Task: estimate the HSE06 on r²SCAN+rVV10 geometries result for an M-phase (P21/c) ZrO2 (010) film with 6 layers of metal ions and vacuum on both sides (1 NH3 adsorbed on each surface per 27 Å² cell) (remark: not checked against measurements; sensitive to the arrangement of H; the k-mesh can miss a band edge).
Answer: electron affinity from the bulk CBM, averaged over both surfaces 2.16 eV

Q: What does HSE06 on r²SCAN+rVV10 geometries give for a substrate-free HfO2 film with a thickness of 8 cation layers, cut parallel to the (001) plane of the polar Pca21 crystal (polarization along c, 1 OH⁻ adsorbed on the positive surface and 1 H⁺ on the negative surface per 26 Å² cell) (remark: not checked against measurements; sensitive to the arrangement of H; the k-mesh can miss a band edge)?
A: The χ (bulk CBM, P⁺ surface) is 1.58 eV and the electron affinity of the P− face measured from the bulk EC is 1.17 eV.

Q: What does r²SCAN+rVV10 give for an M-phase (P21/c) Hf0.5Zr0.5O2 (100) film with 6 layers of metal ions and vacuum on both sides (layered Hf/Zr ordering, 1 adsorbed HCl per face, 27 Å² surface cell) (remark: not checked against measurements; sensitive to the arrangement of H; the k-mesh can miss a band edge)?
A: The electron affinity (EA) from the bulk conduction band minimum, higher-vacuum-level face is 4.45 eV and the electron affinity χ of the lower-E_vac face, referenced to the bulk conduction band minimum is 4.41 eV.